{"compound": "LiNbO3-type lithium tantalate", "system": "ruthenium substitutional on lithium", "method": "DFT-HSE06", "remark": "a further charge may be stable", "minimum stable charge state [e]": -1}
{"compound": "adsorbed HBr on the hydroxylated (-111) surface of monoclinic ZrO2, with 4.5 bridging OH groups per nm²", "system": "intact molecule, surface coverage 0.75 nm^-2", "method": "r2SCAN+rVV10", "remark": "not checked against measurements; at best metastable, as a reacted form is lower in r2SCAN+rVV10", "binding energy to the surface (negative if bound) [eV]": -0.44}